Within r2SCAN, LaYS3 (space group Pnma) is found to have a principal EFG component Vzz at the La site of -8.24 ×10²¹ V/m², a lanthanum electric field gradient (EFG) asymmetry parameter of 0.19, a magnitude of e²qQ/h at the La site of 41.0 MHz, a highest pure quadrupole resonance frequency of lanthanum of 8.77 MHz, a principal EFG component Vzz at the Y site of 2.91 ×10²¹ V/m² and an yttrium electric field gradient (EFG) asymmetry parameter of 0.79.

Within r2SCAN, ScMnNi (space group Imma) is found to have an average Bader volume per Sc atom of 11.6 Å³, an average Bader volume per Mn atom of 16.0 Å³ and an average Bader volume per Ni atom of 17.5 Å³.

Within r2SCAN, Ti3FeRh2 (space group Cmmm) is found to have a lightness in the CIE L*a*b* color space of 77, a CIE 1976 a* coordinate of 2, a CIELAB yellow-blue coordinate b* of 5 and a C*ab of 5.

Within r2SCAN, Y2ScPd5Al2 intermetallic (space group P4/mbm) is found to have a principal EFG component Vzz at the Al site of -0.59 ×10²¹ V/m², an aluminum electric field gradient (EFG) asymmetry parameter of 0.41, a magnitude of e²qQ/h at the Al site of 2.09 MHz and a highest pure quadrupole resonance frequency of aluminum of 0.606 MHz.

Ir2FeGa intermetallic (space group I4/mmm) was studied in r2SCAN, where its average Bader charge of Ir equals -0.85 e, its average Bader charge of Fe equals 0.88 e and its average Bader charge of Ga equals 0.82 e.

Within r2SCAN+rVV10, Bi2GePo4 (space group R-3m) is found to have a shortest Ge–Po distance of 3.07 Å and a shortest Bi–Po distance of 3.14 Å.

Within r2SCAN, Ba2Ag3Zn4Sn intermetallic (space group P-4m2) is found to have a principal EFG component Vzz at the Sn site of -12.7 ×10²¹ V/m² and a tin electric field gradient (EFG) asymmetry parameter of 0.00.

La6PdTe2 (space group P-62m) was studied in r2SCAN+rVV10, where its shortest La–Pd distance equals 2.99 Å and its shortest La–Te distance equals 3.36 Å.